DFT results

HfBe₅ (space group P6/mmm, #191) by MS2 => enthalpy of formation -0.21 eV per atom
Cd₈S₇Se (space group P3m1, #156) by r2SCAN (remark: without LO-TO splitting) => ω_max(Γ) 294 cm-1
Ti₂Hf₂CN₃ (space group Cmmm, #65) by r2SCAN => volume per atom 10.9 A^3/atom
RuV₂Ti (space group F4̄3m, #216), under an applied pressure of 3 GPa by HSE06 => electronic density of states near the Fermi level (within about 0.2 eV) 0.935 states/eV per atom, average band velocity magnitude at EF 4.505 10⁵ m/s
TaNbGe2Si2 (space group C2/m) by optB88-vdW => electronic density of states near the Fermi level (within about 0.2 eV) 0.311 states/eV per atom
CF₄ phase II, under an applied pressure of 4 GPa by r2SCAN+D3(BJ) (remark: without LO-TO splitting) => ω_max(Γ) 1311 cm-1
SnTaBa₂O₆ (space group P4/mmm, #123), -1.5% uniaxial deformation along [110] by r2SCAN => unit-cell parameter a 4.133 Å, lattice parameter c 8.446 Å, D_calc 7.717 g/cm3, mean nearest-neighbor separation 2.201 Å, shortest Sn nearest-neighbour distance 2.066 Å, maximum distance from Sn to its first-shell neighbors 2.261 Å
AlGaY₂N₄ (space group P3m1, #156) by v2-sregTM => calculated min. direct gap 1.922 eV
D019 WCo3 (space group P63/mmc), +3% biaxial strain in the (10-10) plane by CHGNet 0.3.0 (machine-learned potential) => energy relative to the unstrained structure 18.41 meV atom⁻¹, average of the two in-plane principal stresses (tension taken as positive) 7.956 GPa
AgBS2 (space group C2/c) by LDA => volume per atom 17.9 A^3/atom
Ru₃As₂P₁₀ (space group P1, #1) by PBEsol (remark: doubtful) => ⟨ε∞⟩ 18.32, long-wavelength index of refraction (isotropic average) 4.280
AgPd₂W (space group P4/mmm, #123), biaxially strained by +1.5% in the (001) plane, cell otherwise fixed by EAM (force field) (remark: without LO-TO splitting) => ω_max(Γ) 179 cm-1